First-principles data

Formula & Space group & Functional & Mean Bader basin volume (K) [Å³] & Mean Bader basin volume (Nb) [Å³] & Mean Bader basin volume (O) [Å³] & Mean Bader basin volume (F) [Å³] \\
\hline
K2NbO2F3 & Pnma & r²SCAN & 19.4 & 9.1 & 16.9 & 15.6 \\